## ZrO2 [P42/nmc]
PBEsol+SOC results
computed bandgap energy: 3.98 eV
expt.: band gap 5.8 eV (tetragonal)

## PbS₂ (lead(IV) sulfide) [Pnnm]
hybrid DFT (HSE06) results
computed bandgap energy: 1.20 eV

## Mg2Zn2SSe3 [Fmm2], 3 + 3 superlattice
r²SCAN50 results
computed bandgap energy: 5.47 eV

## Co₂WMoTi₂Nb₂ [P4mm], 1:1 superlattice
WC results
computed bandgap energy: 0.00 eV

## TiZrSe₂H₂Br₂ [R3m], 2:2 superlattice
HSE06+D3 results
computed bandgap energy: 1.86 eV

## Sr₂CaNBi [P4/mmm]
DFT (r2SCAN) results
computed bandgap energy: 0.39 eV

## InVO₄ (indium vanadate) [I4₁/a]
MS0 results
computed bandgap energy: 2.09 eV

## CuHf [P4/nmm]
MN12-SX results
computed bandgap energy: 0.00 eV

## Sc3InS6 [R3]
hybrid DFT (HSE06) results
computed bandgap energy: 2.44 eV

## In₂Ca₂S₅, 2D sheet, bilayer, parallel stacking, S above subsurface S
GW (G0W0 from r²SCAN) results
computed bandgap energy: 2.33 eV

## GaY₃C [Pm3̄m]
hybrid DFT (HSE06) results
computed bandgap energy: 0.00 eV

## NbTe₂ (niobium ditelluride) [P6̄m2]
r²SCAN+D3(BJ) results
computed bandgap energy: 0.00 eV
expt.: NbTe2 (phase not stated): band gap 0 eV (metallic, no gap)

## TiTaSi [P4/nbm], 2:2 superlattice
HSE03 results
computed bandgap energy: 0.00 eV

## NbCo2Ga [Fm-3m]
r²SCAN+SOC results
computed bandgap energy: 0.00 eV

## Nb₄ScZrHf₂ [Cmm2], 2:2 superlattice
optB86b-vdW results
computed bandgap energy: 0.00 eV

## VPdAu [Pmmn], 2 + 2 superlattice
DFT (LDA) results
computed bandgap energy: 0.00 eV

## ZrTaV4 [F-43m], 1 + 1 superlattice
vdW-DF3-opt1 results
computed bandgap energy: 0.00 eV

## BaMg2CuIn [I4mm]
vdW-DF-cx results
computed bandgap energy: 0.00 eV

## Cd₂TeSSe₄ [C2/m], 2:2 superlattice
revTPSS results
computed bandgap energy: 0.00 eV

## CdZn2BiSb [P-3m1], 2 + 2 superlattice
r²SCAN-L results
computed bandgap energy: 0.00 eV

## Sr4Hg3Ga [Pmm2]
HSE03 results
computed bandgap energy: 0.00 eV

## HgAs₂ [P6₃/mmc]
HSE03 results
computed bandgap energy: 0.00 eV

## Bi₂Pb₂S₅, 2D sheet, parallel bilayer, S-on-Bi stacking
hybrid DFT (HSE06) results
computed bandgap energy: 1.36 eV

## TiFeIrAl [F-43m]
hybrid DFT (HSE06) results
computed bandgap energy: 1.66 eV